| compound | space group | theory | remark | result | expt. |
|---|---|---|---|---|---|
| ordered SrSe0.5S0.5 | R3m | r²SCAN+rVV10 shifted to the HSE06 gap | - | no(589 nm) 2.20; c-axis refractive index at 589 nm 2.27 | - |
| AuZn7 | Fm-3m | DFT-r2SCAN | - | Im ε_inter at ħω = 0.5 eV 136; Im ε_inter at ħω = 0.75 eV 85; Im ε_inter at ħω = 1 eV 57; Im ε_inter at ħω = 1.25 eV 30; Im ε_inter at ħω = 1.5 eV 18; Im ε_inter at ħω = 2 eV 8.9 | - |
| Hf2FeNi | P4/mmm | DFT-r2SCAN | - | Im ε_inter at ħω = 0.5 eV 45; Im ε_inter at ħω = 0.75 eV 24; Im ε_inter at ħω = 1 eV 22; Im ε_inter at ħω = 1.25 eV 21; Im ε_inter at ħω = 1.5 eV 16; Im ε_inter at ħω = 2 eV 15 | - |
| PaTcIn | C2/m | DFT-r2SCAN | - | unscreened Drude plasma energy 2.50 eV; lowest of the three principal unscreened plasma energies 2.19 eV; lowest plasmon energy 16.58 eV; solar absorptance of an opaque sample 46 %; light transmittance τv of a 10 nm layer 20 %; hyperbolic spectral bandwidth Δ(ħω) 0.00 eV | - |
| SrMgCo2F8 | P2/m | DFT-HSE06 | - | calculated Eg^dir 5.19 eV | - |
| ordered In0.75Al0.25As | P-43m | r²SCAN+rVV10 | - | electric field gradient asymmetry η at the arsenic nucleus 0.00; abs(CQ) for As 15.8 MHz; highest As NQR frequency 7.91 MHz | - |
| Fe2HfSnO6 | P1 | r²SCAN+U | - | density of states effective mass for electrons 0.25 m_0; effective density of states in the conduction band at 300 K 3.2e+18 per cm³; separation between the lowest conduction band and the next one of the same spin 1.23 eV; absolute energy difference between the majority- and minority-spin conduction band edges 0.08 eV; hole mass 19 m_0; hole density-of-states effective mass 14 m_0 | - |
| SrPbCr2O8 | P-3m1 | r²SCAN shifted to the HSE06 gap | - | long-wavelength refractive index 2.06; electronic part of the relative permittivity (εel) 4.24; optical constant n at 589 nm 2.17; double refraction at long wavelengths 0.012; Δn at 589 nm 0.009; Abbe coefficient 12 | - |
| CrCoAs2 | P-3m1 | DFT-r2SCAN | - | Im ε_inter at ħω = 0.5 eV 26; Im ε_inter at ħω = 0.75 eV 24; Im ε_inter at ħω = 1 eV 21; Im ε_inter at ħω = 1.25 eV 18; Im ε_inter at ħω = 1.5 eV 16; Im ε_inter at ħω = 2 eV 15 | - |
| Ba6TeSe3S2 | C2/m | r²SCAN+rVV10 | - | electric field gradient (EFG) Vzz at tellurium nuclei 1.79 ×10²¹ V/m²; electric field gradient asymmetry η at the tellurium nucleus 0.25; electric field gradient (EFG) Vzz at sulfur nuclei -0.28 ×10²¹ V/m²; electric field gradient asymmetry η at the sulfur nucleus 0.67; abs(CQ) for S 0.464 MHz; highest S NQR frequency 0.249 MHz | - |
| HgMnBr4 | R-3m | r²SCAN with spin–orbit coupling | - | magneto-crystalline anisotropy energy density K_MCA -0.078 MJ/m³; E_MAE -0.082 meV per magnetic atom; spin contribution to the magnetization 0.34 T | - |
| V3Ni12Al | P4/mmm | DFT-r2SCAN | - | ΔHf -0.25 eV/atom | - |
| Fr2Np2O7 | C2/m | r²SCAN+U | - | average QTAIM atomic volume of Fr 38.5 Å3; average QTAIM atomic volume of Np 14.8 Å3; average QTAIM atomic volume of O 16.3 Å3 | - |
| phase Pi Al3Si2O7(OH)3 | - | r²SCAN with spin–orbit coupling | - | valence-band spin-splitting energy 0.00 meV; VB spin-splitting coefficient α 0.00 eV Å; energy separation of the spin-split conduction bands 0.00 meV; CB spin-splitting coefficient α 0.00 eV Å | - |
| ErNi4As2 | P4_2/mnm | DFT-r2SCAN | - | first-neighbor distance r(Ni–As) 2.37 Å; first-neighbor distance r(Er–As) 2.86 Å | - |
| TaV3W4 | Pmmm | DFT-r2SCAN | metallic, and in good metals electrons carry most of the heat | K/G 3.58; compressional wave velocity 4.88 km s⁻¹; speed of sound (transverse waves) 2.20 km s⁻¹; average sound velocity 2.49 km s⁻¹; T_Debye 300 K; κ_min 0.85 W/m-K | - |
| Zr3MnGa3 | C2/m | DFT-r2SCAN | - | max. atomic-sphere spin moment ms 3.45 μB | - |
| La3Rh4Si4 | Immm | DFT-r2SCAN | - | La 5d PDOS at EF (states/eV/La atom) 0.50; La 4f PDOS at EF (states/eV/La atom) 0.078; Rh 4d PDOS at EF (states/eV/Rh atom) 0.39; Si 3p PDOS at EF (states/eV/Si atom) 0.39 | - |
| RuMo2Te4 | P-1 | r²SCAN+rVV10 | - | distance between nearest molybdenum atoms 2.65 Å; first-neighbor distance r(Ru–Te) 2.66 Å; first-neighbor distance r(Mo–Te) 2.70 Å | - |
| Ag8Zn3In2 | P2/m | DFT-r2SCAN | - | unscreened Drude plasma energy 6.36 eV; lowest of the three principal unscreened plasma energies 6.31 eV; lowest plasmon energy 8.64 eV; −ε′/ε″ (633 nm) 1.4; solar absorptance of an opaque sample 18 %; light transmittance τv of a 10 nm layer 25 % | - |
| CuAgAuGa | F-43m | DFT-r2SCAN | - | mean imaginary part of the interband dielectric function from 800 to 2500 nm 20 | - |
| TaCoRhGa | F-43m | DFT-r2SCAN | - | Ta 5d PDOS at EF (states/eV/Ta atom) 0.27; Co 3d PDOS at EF (states/eV/Co atom) 0.10; Rh 4d PDOS at EF (states/eV/Rh atom) 0.11; Ga 4s PDOS at EF (states/eV/Ga atom) 0.003; Ga 4p PDOS at EF (states/eV/Ga atom) 0.057 | - |
| CoS | P6_3/m | DFT-r2SCAN | With all its spins parallel, the crystal lies 33 meV per spin above this order in r2SCAN, which is far less than in the model. So its spins don't follow the model, and none of these values can be relied on | antiferromagnetic transition temperature 397 K; mean-field critical temperature 571 K; θCW -829 K; bandwidth of spin-wave excitations 203 meV; maximum magnon velocity 73 km s⁻¹ | CoS (P63/mmc): Néel temperature = 358 K, Curie-Weiss temperature = -632 K |
| Y7Ru2Se2 | Imm2 | DFT-r2SCAN | - | electric field gradient (EFG) Vzz at ruthenium nuclei -9.04 ×10²¹ V/m²; electric field gradient asymmetry η at the ruthenium nucleus 0.65; abs(CQ) for Ru 101 MHz; highest Ru NQR frequency 28.2 MHz | - |